Computed values

the Au5Al (10-10) surface (space group P-62m, #189) (4.3 Å slab) was studied in r²SCAN (remark: doubtful: the k-mesh, or the interpolation on it, may be too coarse), where its work function equals 4.94 eV.
Within r²SCAN, a two-dimensional crystal of InSbO3 (space group R-3, #148) (1L nanosheet) (remark: doubtful: it includes the strain energy of another functional's geometry) is found to have a formation energy of -1.62 eV/atom.
Within PBEsol, a Ru substitutional on Ti (site 1 of 2) in BaTiO3 (barium titanate) (space group C222_1, #20) (1 out of 6) is found to have a net spin moment of the cell of 2 μB and a largest spin moment on one atom of 1.137 μB.
An Er substitutional on Pt in PtCu3 (space group Pm-3m, #221) (1 out of 8) was studied in PBEsol, where its lattice constant a equals 3.697 Å, its mean distance from the doped site to its 12 nearest neighbours equals 2.690 Å and its change in volume per atom equals 2.516 %.
HBiSe2O6 (space group Cmc2_1, #36) was studied in DSH, where its calculated widest gap near the Fermi level equals 6.239 eV and its calculated gap between filled and empty levels equals 6.239 eV.
A Ni substitutional on Co in Co2AuTe4 (space group I4_1/amd, #141) (1 out of 8) was studied in r²SCAN, where its density of states within about 0.4 eV of the Fermi level equals 0.355 states/eV per atom.
the Ti2CoIn (100) surface (space group C2/m, #12) (12.3 Å slab) was studied in PBEsol, where its surface energy equals 1.83 J/m2.
A neutral Zr-on-I antisite defect (site 2 of 2) in ZrRuI6 (space group P31m, #157) (24-atom cell, chemical potentials of the pure elements) was studied in r2SCAN+rVV10 (remark: doubtful), where its formation energy equals 2.84 eV.
Within HSE06, In4Bi3SbO8 (space group R-3m, #166) (remark: doubtful: it includes the strain energy of another functional's geometry) is found to have a formation energy of -1.16 eV/atom.
Within PBEsol, Ag8Sn (space group I4/mmm, #139) is found to have a highest zone-centre vibration of the computed cell of 149.5 cm⁻¹.
Cs2Hg3Ge2S8 (space group P-1, #2) was studied in HSEsol, where its calculated band gap equals 2.84 eV.
A Ru substitutional on S (site 2 of 3) in HfS3 (hafnium trisulfide) (space group P2_1/m, #11) (with 4.17% ruthenium) was studied in PBEsol+DMFT, where its largest lasting moment of a d shell in the paramagnet equals 1.443 μB and its largest instantaneous moment of a d shell equals 1.921 μB.
A Sb substitutional on Se in ordered PbS0.125Se0.375Te0.5 (space group R-3m, #166) (1 out of 6) was studied in r²SCAN (remark: doubtful), where its substitution energy equals 1.89 eV.
The (10-11) surface of Ru6Pt (space group R-3m) (9.3 Å film) was studied in HSE12s, where its density of states within about 0.2 eV of the Fermi level equals 1.061 states/eV per atom.
Within r2SCAN+D3(BJ), V2W (space group P6_3/mmc, #194) is found to have a density of states within about 0.4 eV of the Fermi level of 0.703 states/eV per atom.
Within HSE06, Sb substituting for Mn in CsMnAs (space group P4/nmm) (1 in 8) is found to have a largest spin moment on one atom of 4.220 μB.
Within PBEsol, the Au8Sn (110) surface (space group I4/mmm, #139) (12.5 Å slab) is found to have a density of states within about 0.2 eV of the Fermi level of 0.342 states/eV per atom.
Within r2SCAN+rVV10, a Ta substitutional on vanadium in VCo7 (space group Fm-3m, #225) (1 out of 4) (remark: doubtful) is found to have a density of states within about 0.4 eV of the Fermi level of 0.795 states/eV per atom, a spin polarisation near the Fermi level of -70.00 %, a net spin moment of the cell of 38.26 μB and a largest spin moment on one atom of 2.068 μB.
A neutral missing Ga atom (site 3 of 4) in InGa4NAs4 (space group Cm, #8) (supercell size: 30 atoms) was studied in r2SCAN+D3(BJ) (remark: doubtful: the moment doesn't fit the electron count, so bands are partly filled on this k-mesh), where its calculated gap between filled and empty levels equals 0.000 eV.
A Sb substitutional on Ta in Ta2Co (space group I4/mcm, #140) (1 out of 16) was studied in BLYP, where its density of states within about 0.4 eV of the Fermi level equals 0.941 states/eV per atom.
A neutral Ti-on-Ge antisite defect in Ti3Ta2Ge3 (space group P6_3/mcm, #193) (32-atom cell, chemical potentials of the pure elements) was studied in PBEsol, where its formation energy equals 2.41 eV.
A neutral Ga-on-Cu antisite defect in PdCuGaO4 (space group Imma, #74) (supercell size: 28 atoms) was studied in r2SCAN+D3(BJ)-ATM, where its net spin moment of the cell equals 1.955 μB and its largest spin moment on one atom equals 0.547 μB.
Within HSE06, the Hf2CN4 (10-11) surface (space group P-3m1, #164) (5.7 Å slab) is found to have a mean distance to the nearest neighbour of 1.701 Å, a distance between the film's outermost nuclei of 4.443 Å and a shortest distance between two atoms of 1.222 Å.
Within PET-OMat-S (machine-learned potential), a Sn substitutional on Nb in CsNbCl6 (cesium hexachloroniobate(V)) (space group R-3m, #166) (1 out of 4) is found to have a substitution energy of 3.40 eV.